We ran DFT-r2SCAN on rhombohedral Rb3BaIO6 [R-3c, rhombohedral] and found that its total magnetic moment per atom is 0.00 μ_B/atom.
We ran DFT-HSE06 on Ca4Sb6O13 [Amm2] and found that its mean atomic volume is 15.9 Å³/atom.
When orthorhombic Rb3VTeSe3 [Pnma, orthorhombic] is calculated with r2SCAN+rVV10, the bulk modulus B0 is 17 GPa.
When the (011) surface of MgRhSn2 [P21/c] is calculated with DFT-r2SCAN, the surface energy σ is 0.52 J/m2.
We ran DFT-r2SCAN on cubic Os3Si4P3(111) [Im-3m, cubic] and found that its surface energy σ is 1.70 J/m2.
When TaBe2 [Fd-3m] is calculated with DFT-r2SCAN, the density is 9.60 g/cm³, the energy relative to competing phases is 30 meV atom⁻¹, the atomisation energy per atom is 5.38 eV/atom and the total density of states (TDOS) at EF is 0.41 per eV per atom. Measurements on it find a density of 8.95 g/cm³.
When orthorhombic tungsten silicide (WSi2) [Fddd, orthorhombic] (elements: metals) is calculated with DFT-r2SCAN, the ΔE for the lowest-energy site swap of two unlike atoms is 4.21 eV.
When a substitutional As impurity at the Se site (As(Se)) in monoclinic PdSe2O5 [C2/c, monoclinic] is calculated with r2SCAN+rVV10, against HSE06's band edges, the deepest defect level measured from the nearest band edge is 0.88 eV and the dopant acceptor level above the VBM is 0.88 eV.